First-principles data

Ru(0001), with a quarter layer of O in hcp hollows (2×2), B atom (bonded to 4 H and B, and to Ru of the surface) of intact adsorbed B2H6, coverage 0.99 per nm² by r2SCAN on r2SCAN+rVV10 geometries (remark: at best metastable, as a reacted form is lower) => B Bader charge (ground state) 1.77 e, Bader atomic charge q(B) in the core-hole final state, hole charge counted -0.21 e, Bader electrons gained by the adsorbate upon core-hole creation (overestimates the charge transfer) 0.74
the gas-phase dissociation iPr-fmd → (CH3)2CHNCNCH(CH3)2 + H, parent molecule: the neutral radical of the N,N'-diisopropylformamidinato ligand by PBE0-D3(BJ)//ωB97X-D3(BJ) (remark: not checked against measurements) => dissociation energy at 0 K 1.46 eV
breakup of free Ni(NH₂)₂⁺ into the NH₂⁺ fragment ion and its neutral partner Ni(NH₂) by ωB97M-V//ωB97X-D3(BJ) (remark: not checked against measurements; a ground state's spin is unsure; spin-contaminated) => dissociation energy at 0 K 6.05 eV
anatase (O₂Ti), substitutional Cl on the O site by DD-RSH-CAM (remark: a further charge may be stable; this method missed its lab check) => most positive stable charge 1 e, lowest stable net charge 0.00 e
interstitial H near the interface of amorphous HfO2 on amorphous InGaZnO4, 1.7 Å into the amorphous HfO2 from interface 1, bonded to 1 O at charge +1, bonded to 1 O at charge -1 by HISS (remark: one site in one model; one charge is only metastable; the H stays a proton, with its electrons on the stack's own atoms; the same calculation in HSE06 missed its lab check) => Fermi level above the amorphous InGaZnO₄ VBM at which charge states +1 and -1 have equal formation energy 4.04 eV
clean AlN(101̄0), surface Al atom (bonded to 3 N, and to C of the adsorbate; level with the adsorbate-free surface's top heavy atom) beside reacted AlMe3 (split into C2H6Al (on Al and N) and CH3 (on Al)), coverage 1.08 per nm² by r2SCAN+rVV10 (remark: other products may be lower) => shortest Al-N bond distance 1.85 angstrom, longest Al–N bond 1.89 angstrom, Al–C bond length to the adsorbate 2.11 angstrom
free pair of neutral sulfur and cobalt atoms, lowest electronic state found, classical scattering by the repulsive part of the potential, by centre-of-mass energy by scalar-relativistic PBE0 (remark: not checked against measurements) => transport cross section at 100 eV 2.85 Å², transport cross section at 300 eV 1.76 Å², transport cross section at 1000 eV 0.908 Å², transport cross section at 3000 eV 0.426 Å²
Au_Ti in a-Ti₄₂C₁₇N₄₁, mean over sites by PBEsol on r2SCAN geometries (remark: not checked against measurements; a learned potential made the glass; some hops differ from the host atom's; some hops don't start from their lowest state; sites were chosen for an easy hop of the host's atom) => binding energy to a neighboring Ti vacancy (positive = attractive) 0.39 eV
α-quartz O₂Si (space group No. 154), K in an interstitial position, net spin 0 μB at charge +1 and 1 μB at charge 0 by HSE06 (remark: one charge is never the lowest (negative U); one vibration describes it poorly; such values missed their lab check) => HR factor, q = +1, starting at the q = 0 geometry 140, ħΩ (charge +1, +1/0 configuration coordinate) 22 meV, ħΩ (charge 0, +1/0 configuration coordinate) 24 meV, 0 K emission peak width (FWHM) for capture of a VBM hole by the 0 charge state 0.68 eV
Ta (space group Im-3m), free-standing 1.17 nm thick (110) film, 5 atomic layers, with 6.5 N atoms/nm² adsorbed in an ordered layer on the top face by PBEsol on rescaled r2SCAN geometries => density of states at the Fermi energy per conductor atom 1.23 states/(eV atom)
AlCl₃/α-Al₂O₃(11̄02), hydroxylated (terminal OH: 4.1 nm⁻², bridging OH: 4.1 nm⁻²), coverage 0.82 per nm², intact by ωB97M-V//r2SCAN+rVV10 (remark: not checked against measurements; partly dissociated, with a bond stretched by over 18%; counts from the monomer, though the vapour can be largely dimers; a bond of the surface opens) => adsorption energy (negative if bound) -3.50 eV
Ni(cyclo[CCHCHCHCH])(CH2CHCH2) adsorbed on Ni-terminated δ-Ni2Si(100) (axes b < a < c) by rev-vdW-DF2 => net Bader charge of the adsorbate -0.67 e, Δφ on adsorption at 1.05 nm² per adsorbate -0.75 eV, maximum harmonic vibrational wavenumber of the adsorbate 3103 cm-1
a-InGaZnO₄ at a low density of 4.75 g/cm³, O atom (bonded to 2 In and 1 Ga; to 2 In, 1 Ga and 1 Zn without the defect; 3.26 Å from the defect) at interstitial H (charge -1; as a hydroxyl; nearest metals Zn at 2.3 Å, Ga at 2.3 Å, In at 2.6 Å, In at 2.8 Å and In at 2.8 Å) by r2SCAN (remark: not checked against measurements; a learned potential made the glass; it may ionize in a larger cell; metals trap two of the electrons, and in HSE06 such forms are almost never as stable as charge +1; includes a lasting rearrangement of the glass; without the cell's charged background, about 0.2 eV higher per unit of positive charge; with the core hole its sign may differ) => initial-state contribution to the O 1s binding energy shift from the average over O atoms in the defect-free film -0.14 eV, O 1s BE shift (initial state only, same atom, defective minus pristine) -0.28 eV
single Mo adatom on Mo(110) under 1.5% biaxial tensile strain by RPBE (remark: the same calculation in r2SCAN+rVV10 missed its lab check on metal adatoms) => adatom adsorption energy E_ads (gas-phase atom as zero, negative if bound) -4.726 eV
the gas-phase dissociative ionization e⁻ + IrCl2(OH) → IrCl(OH) + Cl⁺ + 2 e⁻ by ωB97M-V//ωB97X-D3(BJ) (remark: not checked against measurements; a ground state's spin is unsure) => 0 K thermochemical threshold energy 15.60 eV
amorphous In-Ga-Zn oxide (In:Ga:Zn = 1:3:2), O atom (bonded to 2 Ga and 1 Zn; 3.08 Å from the defect) at an O vacancy holding two H (charge +2; as one H on metal and a hydroxyl; the missing O was bonded to 2 In and 1 Ga; nearest metals Ga at 1.9 Å, In at 2.1 Å, In at 2.2 Å, Ga at 3.2 Å and Ga at 3.2 Å) by HSE06 on r2SCAN geometries (remark: such values missed their lab check; a learned potential made the glass) => nuclear quadrupole coupling constant C_Q of ¹⁷O 5.98 MHz